Computed values

According to r2SCAN, the 11 non-hydroxyl O atoms (those within 4 Å of the defect) at interstitial H (charge -1; as a hydroxyl; nearest metals Zn at 2.4 Å, In at 2.7 Å, In at 2.8 Å, Zn at 2.9 Å and In at 2.9 Å) in reduced-density amorphous InGaZnO4 (ρ = 4.75 g cm⁻³) (remark: not checked against measurements; a learned potential made the glass; metals trap two of the electrons, and in HSE06 such forms are almost never as stable as charge +1; includes a lasting rearrangement of the glass; without the cell's charged background, about 0.2 eV higher per unit of positive charge) has an average initial-state O 1s core-level binding energy shift relative to the same atoms in the defect-free structure of -0.09 eV.